Simulation summary

Q: What does ωB97X-D3(BJ) give for the gas-phase ligand-exchange reaction TaH2I3 + AlH3 → TaH3I2 + AlH2I?
A: The first reactant's reacting Ta–I bond length is 2.60 Å, the Mayer's bond order for the reacting tantalum-iodine bond in the first-listed reactant is 1.28, the net charge on the Ta atom in reactant 1 by Hirshfeld partitioning is 0.38 e, the r(Al-H) for the reacting bond of reactant 2 is 1.59 Å, the Mayer bond order of the reacting Al-H bond in the second reactant is 0.95 and the charge on the aluminum centre in the second reactant by Hirshfeld partitioning is 0.49 e.